Computed values

Crystal; Space group; Case; Method; Theoretical band gap E_g [eV]
TiSiC2; P-4m2; -2.4% biaxial strain in the (110) plane; LDA (VWN); 0.43